DFT results

In2HfSiO7 (space group Cm, No. 8) | DFT-LDA (remark: doubtful) | direction-averaged hole mass m_h (harmonic mean): 2.929 m0
BaSrCuAsO (space group Pm, No. 6) | SOGGA11 | direction-averaged hole mass m_h (harmonic mean): 0.354 m0 | alloy formation enthalpy from the P21/m parent compounds Ba2CuAsO and Sr2CuAsO: 6.635 meV atom⁻¹
LaLu7Si8O28 (space group P1, No. 1) | DFT (PBEsol) (remark: doubtful) | direction-averaged hole mass m_h (harmonic mean): 4.917 m0
Mg2ZnCdTe4 (space group I-4, No. 82) | r2SCAN meta-GGA | direction-averaged hole mass m_h (harmonic mean): 0.345 m0 | alloy formation enthalpy from the I-42d parent compounds MgZnTe2 and MgCdTe2: 2.280 meV atom⁻¹
Rb2LiCoCl6 (space group P-3m1) | DFT (PBEsol) (remark: doubtful) | direction-averaged hole mass m_h (harmonic mean): 4.476 m0
Al2InGaP3Sb (space group Amm2, No. 38) | r²SCAN+rVV10+SOC | direction-averaged hole mass m_h (harmonic mean): 0.205 m0 | alloy formation enthalpy from the Amm2 parent compounds In3GaP3Sb and Al3GaP3Sb: -9.998 meV atom⁻¹
Sr6ZrO8 (space group Fm-3m) | r2SCAN meta-GGA (remark: doubtful) | direction-averaged hole mass m_h (harmonic mean): 1.353 m0
Mg2Cd4Se3S2Te (space group Cm) | DFT (PBEsol) | direction-averaged hole mass m_h (harmonic mean): 0.320 m0 | alloy formation enthalpy from the Cm parent compounds Mg2Cd4Se5Te and Mg2Cd4S5Te: -2.665 meV atom⁻¹